First-principles data

## tetragonal NbCu2Co in P4/mmm, no. 123
PBEsol results
density of states within about 0.2 eV of the Fermi level: 1.107 states/eV per atom
mean Fermi velocity: 2.997 10⁵ m/s